Simulation summary

CaGa2Al (Pnma, no. 62) by r2SCAN (remark: metallic, and in good metals electrons carry most of the heat) → K/G 1.44, longitudinal sound velocity vL 5.30 km s⁻¹, transverse elastic wave velocity vt 3.18 km s⁻¹, average sound velocity 3.52 km s⁻¹, Debye temp. 379 K, κph,min 0.85 W/m-K
SrNi2Bi2 (P21/m, no. 11) by r2SCAN → g(EF) 0.56 per eV per atom
Zr2Zn2Ga (C2/m, no. 12) by r2SCAN → reflectivity (450 nm) 43 %, reflectivity (550 nm) 48 %, reflectivity (633 nm) 50 %, reflectivity (650 nm) 50 %
K2MgUS4 (P2/m) by r2SCAN+rVV10 shifted to the HSE06 gap → calculated energy difference ΔE (absorption onset minus band gap) 0.25 eV, photon energy hν at the 10 per micron onset of direct absorption 2.91 eV, 589 nm absorption coefficient due to k-conserving transitions 0.00 per μm, photovoltaic efficiency limit of a 0.5 μm film from direct optical transitions 9.2 %